crystal  space group  method  remark  result
cubic CsPbCl3  Pm-3m  GGA-PBEsol  -  E_f -1.6 eV per atom
CdMn5Te6  C2/m  MACE-MPA-0 (machine-learned potential)  doubtful: it relaxed to a cell whose proportions differ from the given one's by over 8%; without LO-TO splitting  maximum zone-center phonon frequency (no LO-TO splitting) 160 cm^-1